Calculated properties

a mean-field microkinetic model on r2SCAN+rVV10//rev-vdW-DF2 (worse than guessing on published processes) gives the Ir(acac)3/O₂ thermal ALD process for Ir on Ir(211) (doses: 10 Pa for 2 s then 100 Pa for 10 s, with 5 s purges, acac: acetylacetonate) (remark: this model missed its lab check; every site acts as a step edge in the model; the model has no sink for the precursor's carbon, so any that stays limits growth; crowding rests on a rough rule; no growth of Ir, with solid C favoured; that may be false, as this functional puts deposition too far uphill) a net per-cycle Ir growth at 100 °C of 0.00 atoms/nm².